First-principles data

MgO [Fm-3m], Ga on Mg's site next to Ti on Mg's site, charge -1, spin 1, about C2v symmetry, nucleus: O with 4 Mg at 1.90 to 2.11 Å and 1 Ti at 2.16 Å, 2.16 Å from the atom with the most spin, mean of 2 alike by PBEsol on HSE06 geometries → ¹⁷O A_iso 3.11 MHz, A_dip(¹⁷O) (A∥ = A_iso + 2A_dip) -2.67 MHz, ¹⁷O NQCC 1.66 MHz, net unpaired spin inside the atomic Voronoi polyhedron 0.049 electrons
Mo [Im-3m], randomly placed Cu atoms on Mo sites, 12.0 per 100 lattice sites, atoms at rest, averaged over directions by r²SCAN + Kubo-Greenwood on PBEsol geometries → residual (zero-temperature) resistivity 56.0 uOhm cm, residual resistivity per unit defect concentration 4.7 μΩ cm per % of sites
H2O2 + Si(OH)3(PH2) reaction yielding H2O + Si(OH)3(OPH2) in water, in pure water, 1 M undissociated molecules, continuum solvation only by r²SCAN-D4/SMD//B3LYP-D4 (remark: checked against only a few measurements) → reaction Gibbs energy Δ_rG at 25 °C -391.5 kJ mol⁻¹
Ga vacancy near the Si3N4 interface on both polar faces of Al0.25Ga0.75N, 0.7 Å from interface 1 toward the Al0.25Ga0.75N bulk, metal-polar (0001) Al0.25Ga0.75N/Si3N4 boundary, bonds to 4 N by HSE06 (remark: one site in one model; includes a wider rearrangement of the stack; not converged with the cell's size; this method missed its lab check) → defect level (+3/+1) above E_V of a-Si3N4 0.17 eV, thermodynamic transition level (+3/+1), energy below the conduction band minimum of amorphous Si3N4 4.27 eV
CH3CH2OH adsorbed on Ru(0001) already carrying 5.9 CH3 adsorbates per square nanometre, A = 1.02 nm² by RPBE//rev-vdW-DF2 (remark: the same calculation in rev-vdW-DF2 missed its lab check on clean surfaces; it binds differently on the clean surface) → change in adsorption energy relative to the clean surface (positive = weaker binding) 0.32 eV
O-deficient site (V_O) with added F close to the a-HfO2/a-In3GaZn2O8 interface, at a depth of 2.9 Å in amorphous In3GaZn2O8 from interface 1 by r2SCAN (remark: one site in one model; includes a wider rearrangement of the stack; a lower structure may be missing; not checked against measurements) → F binding energy relative to interstitial F 5.4 Å into a-In3GaZn2O8, positive if bound, E_F at the VBM of a-In3GaZn2O8 1.83 eV
Y-P co-doped Pbcn HfO2 (3.12 cat.% Y, 3.12 cat.% P), zero stress, one Hf30YPO64 special quasirandom structure (SQS) by r²SCAN+rVV10 (remark: not checked against measurements) → ΔE relative to the polar Pca2_1 phase 66.3 meV per formula unit
pristine (111) facet of Rh, ordered monolayer of the alkyne C14H26 (R-C≡CH → RCC* + ½ H2, R = dodecyl) by r²SCAN+rVV10 on rev-vdW-DF2 geometries (remark: this kind of calculation missed its lab check) → energetically most favorable coverage on a per-molecule basis (out of 4.02, 4.6 and 5.36) 4.02 molecules/nm²
diamond-cubic Ge [Fd-3m], Al on Ge's site next to interstitial Li, at the measured lattice, charge 0, C3v symmetry, local vibrational mode: the 3rd highest of 4, 2-fold degenerate by r2SCAN → harmonic wavenumber 338 cm-1, harmonic mode frequency ω (64-site supercell, Brillouin zone sampled at one point) 356 cm-1, harmonic frequency with ⁶Li replacing ⁷Li at the defect's Li site 339 cm-1
clean RuAl(110) surface, C atom (in C8H12Pt; bonded to H and 2 C, and to Ru of the surface; C-C 1.46 to 1.47 Å, C-surface Ru 2.33 Å) of reacted Pt(MeCp)Me3 (split into C8H12Pt (on Al and Ru), CH3 (on Al and Ru) and H (on Ru)), adsorbate coverage of 1.00 per nm² by RPBE ΔSCF on r²SCAN+rVV10 geometries (remark: not checked against measurements; other products may be lower) → core-level C 1s binding-energy shift (relative to C bonded to H, 2 C and Pt in gaseous Pt(MeCp)Me3, a mean over 2 such atoms, after adding the adsorbate-free surface's work function) -1.86 eV
indium zinc oxide (amorphous, 1 In per 1 Zn), O atom (bonded to 3 In; to 4 In without the defect; 3.43 Å from the defect) at interstitial H (charge -1; as a hydroxyl; nearest metals In at 2.5 Å, In at 2.5 Å, In at 2.7 Å, Zn at 2.8 Å and In at 2.9 Å) by LAK on r²SCAN geometries (remark: such values missed their lab check; a learned potential made the glass; it may ionize in a larger cell; metals trap two of the electrons, and in HSE06 such forms are almost never as stable as charge +1) → electric quadrupole coupling constant C_Q of the O-17 nucleus 3.42 MHz
low quartz (silica), complex of a hydrogen interstitial and a sulfur dopant on an oxygen site (H_i–S_O), charge 0, spin 1/2, about C1 symmetry, nucleus: O with 2 Si at 1.61 Å, 2.45 Å from the atom with the most spin by r²SCAN on HSE06 geometries (remark: this charge is never the stable one) → ¹⁷O NQCC -5.38 MHz, net unpaired spin inside the atomic Voronoi polyhedron 0.012 electrons
GaAs(110) with all Ga on-top sites singly occupied by OH and all As on-top sites by H, band of the torsion of OH bonded to Ga (mixed with the skeletal bend at Mo bonded to Cl and three O; the 3rd highest in wavenumber of 3 such; one mode per cell) at the reacting site after the step O-H* + MoO2Cl2 → O-MoO2Cl* + HCl, simulation cell of 1.4 nm² by r²SCAN+rVV10 (remark: not checked against measurements; the product may have lower forms; less sure, as it couples to atoms that were held) → infrared band strength per cell for out-of-plane polarisation 0.3 km/mol
the gas-phase ligand exchange Sc(C2H5)2Br + Zn(C2H5)2 → Sc(C2H5)3 + Zn(C2H5)Br by collision-limit rate theory on CCSD(T)//ωB97X-D3(BJ) (remark: not checked against measurements; no saddle was found, and the real rate may be far lower) → log10 rate constant (upper bound, cm3 molecule-1 s-1, 100 °C, high-P limit) -19.8, log10 rate constant (upper bound, cm3 molecule-1 s-1, 200 °C, high-P limit) -17.5, log10 rate constant (upper bound, cm3 molecule-1 s-1, 300 °C, high-P limit) -16.0, log10 rate constant (upper bound, cm3 molecule-1 s-1, 400 °C, high-P limit) -15.0
tungsten mononitride [No. 221], gallium dopant on a tungsten site (Ga_W), Δμ_i ≤ 0 and vacancy E_f ≥ 0 as the only bounds on the rich limits, no limits from other compounds by r2SCAN (remark: not checked against measurements) → solution energy of Ga under W-rich conditions, relative to bulk Ga 2.72 eV, solution energy of Ga under N-rich conditions, relative to bulk Ga 1.76 eV
gas-phase dissociative electron attachment e⁻ + Ru(NH2)(hfac)(CO)2 → Ru(NH2)(CO)2⁻ + hfac, hfac: hexafluoroacetylacetonato by ωB97M-V//ωB97X-D3(BJ) (remark: not checked against measurements) → E_th (thermochemical, 0 K) 1.75 eV
zinc-blende SiGe [F-43m], Ir on Si's site, an ordered alloy, charge 0, spin 1/2, about C3v symmetry, nucleus: Ge with 4 Si at 2.40 Å, 5.99 Å from the atom with the most spin, mean of 3 alike by DD-PBE0 on HSE06 geometries (remark: the isotropic part lacks core polarization) → isotropic hyperfine coupling A_iso of the ⁷³Ge nucleus -8.81 MHz, ⁷³Ge dipolar hyperfine constant T (A∥ = a_iso + 2T) -1.34 MHz
W(110)-(2×1) with 0.5 ML of O in threefold hollow sites, surface W atom (bonded to O and 10 W, and to Cl of the adsorbate; 1.2 Å below the adsorbate-free surface's top heavy atom; one of 3 alike) beside the adsorbed product of the step HfCl4 → HfCl3* + Cl*, adsorbate coverage of 0.88 per nm² by PBEsol ΔSCF on r²SCAN+rVV10 geometries (remark: its lab check passed, but had no case like this; the product may have lower forms) → W 4f7/2 core-level binding energy relative to E_F (calibrated against one experimental peak) 31.58 eV, XPS chemical shift of W 4f7/2 from the substrate component 0.19 eV
β-Si3N4(0001) terminated with 6.0 NH2 and 6.0 NH groups per nm², reaction N-H* + P(NMe2)3 → N-P(NMe2)2* + HNMe2 (first ligand exchange), simulation cell of area 1.50 nm² by rev-vdW-DF2//r²SCAN+rVV10 (remark: r2SCAN+rVV10 missed its lab check on barriers) → E_a (from the adsorbed state) 1.76 eV, energy of the transition state with respect to the infinitely separated reactants 1.18 eV, reverse activation energy relative to the adsorbed products 1.97 eV, overall kinetic barrier (largest E_later − E_earlier over all pairs of states, counting desorption) 1.76 eV
Mo3Al [No. 223], cobalt dopant on a molybdenum site (Co_Mo), Δμ_i ≤ 0 and vacancy E_f ≥ 0 as the only bounds on the rich limits, no limits from other compounds by RPBE on r²SCAN geometries (remark: not checked against measurements) → solution energy of Co under Mo-rich conditions, relative to bulk Co 1.00 eV, solution energy of Co under Al-rich conditions, relative to bulk Co 0.69 eV
second TS of F⁻-induced Si–O bond scission in aqueous Si(OH)2F-OSiH3 (a molecular model of SiO2), no further explicit waters, etchant at 1 mol/L, associative path; at this point: Si-O breaks by B3LYP-D4/C-PCM → length of the Si–O bond to the leaving group 2.568 angstrom, modulus of the imaginary frequency ω_i 136 cm-1
silicon, complex of a lithium interstitial and substitutional platinum (Li_i–Pt_Si), total magnetization (μB): 0 for q = +1, 1 for q = 0 by DD-r²SCAN (remark: the spin is unsure; such barriers missed their lab check, and real ones can be far lower) → Marcus electron-capture barrier, q = +1 0.88 eV, ΔE_b for h⁺ capture (Marcus), initial charge state 0 0.39 eV
amorphous In-Ga-Zn oxide (In:Ga:Zn = 1:2:1), O atom (bonded to 3 Ga at 1.84 to 1.98 Å), defect-free, quenched sample 8 by r²SCAN with semicore states (remark: such values missed their lab check; a learned potential made the glass) → electric quadrupole coupling constant C_Q of the O-17 nucleus 4.78 MHz
intermediate in the aqueous cleavage of the Si-F bond of Si(OH)3-F by acid hydrolysis with H3O⁺, no further explicit waters, etchant at 1 mol/L, associative path; at this point: adduct by ωB97M-V/SMD//B3LYP-D4 → Si-F Wiberg bond order (bond to the leaving group) 0.62, IAO charge on the central Si atom 1.99 e, IAO charge q(F) of the leaving atom -0.58 e
gaseous GeF4(NMe3), name: tetrafluoro(trimethylamine)germanium by binary-encounter-Bethe (BEB) theory on G0W0 levels//ωB97X-D3(BJ) (remark: not checked against measurements) → 100 eV total electron ionisation (EI) cross-section 17.5 Å², 200 eV total electron ionisation (EI) cross-section 15.1 Å², 500 eV total electron ionisation (EI) cross-section 9.45 Å², 1000 eV total electron ionisation (EI) cross-section 5.89 Å²
pristine Ir(111) slab, band of the bend of IrH bonded to 9 Ir and Si (mixed with the Si-Cl stretch of Cl bonded to Ir and Si; the lower in wavenumber of 2 such; one mode per cell) at the reacting site before the step SiH2Cl* → SiH2* + Cl* (earlier: SiH2Cl2 dissociates at its bond to Cl), simulation cell of 1.0 nm² by r²SCAN+rVV10 (remark: not checked against measurements; one H had left the Si atom beforehand, which the equation doesn't show) → infrared band strength per cell for out-of-plane polarisation 0.1 km/mol
OH⁻-induced rupture of the Ge–Ge bond in the model germanium cluster Ge(OH)3-GeH3 in water with N(CH3)4⁺ present, 1 M pre-complexed etchant, +3 explicit H2O, associative route by ωB97M-V/SMD//B3LYP-D4 (remark: this method missed its lab check) → ΔE_el(separated reactants → product complex) -66.3 kJ mol⁻¹
gaseous HNEt2, name: diethylamine by G0W0@ωB97X-D3(BJ)//ωB97X-D3(BJ) → ionization energy of occupied level 7, counted from the highest, degenerate levels grouped 14.2 eV, ionization energy of occupied level 8, counted from the highest, degenerate levels grouped 14.9 eV, ionization energy of occupied level 9, counted from the highest, degenerate levels grouped 15.3 eV, ionization energy of occupied level 10, counted from the highest, degenerate levels grouped 15.9 eV, ionization energy of occupied level 11, counted from the highest, degenerate levels grouped 16.6 eV
amorphous multicomponent oxide with In, Ga and Zn cations in a mole ratio of 5:1:6, O atom (bonded to 1 In, 1 Ga and 1 Zn at 1.85 to 2.12 Å), defect-free quenched configuration #5 by r²SCAN with semicore states (remark: such values missed their lab check; a learned potential made the glass; the sign means little, as η is near 1) → electric quadrupole coupling constant C_Q of the O-17 nucleus 4.68 MHz
a-In-Si-Zn-O (In:Si:Zn = 3:1:2) containing an H_i defect, 145-atom cell, configuration 5, Fermi energy at the conduction band edge, ½H2 reference by HSE06 (remark: a learned potential made the glass; not checked against measurements; includes a lasting rearrangement of the glass) → formation energy of the charge -1 defect at its most stable site as an OH group with two electrons trapped alongside -0.40 eV
stibnite (antimony sulfide), lithium interstitial (Li_i), chemical potentials referenced to the elemental phases by HSE06 (remark: a lower state may be missing; not checked against measurements) → defect formation energy with E_F halfway between the VBM and CBM -1.73 eV, stable charge state q at midgap E_F 1 e, defect formation energy at the valence band maximum (q = +1) -2.65 eV
4H-SiC [P63mc], vanadium (V, which isn't a vacancy) on Si's site next to a vacancy of C, 4H polytype, charge -2, spin 1/2, on the hexagonal site of C and the quasi-cubic site of Si, about Cs symmetry, nucleus: Si with 4 C at 1.85 to 1.90 Å, 2.99 Å from the atom with the most spin, mean of 2 alike by HSE06 → net unpaired spin inside the atomic Voronoi polyhedron 0.004 electrons, site-projected net spin of s character (PAW sphere) 0.002 electrons, PAW-sphere p spin population of the atom 0.001 electrons, d-orbital spin population in the atom's PAW sphere 0.001 electrons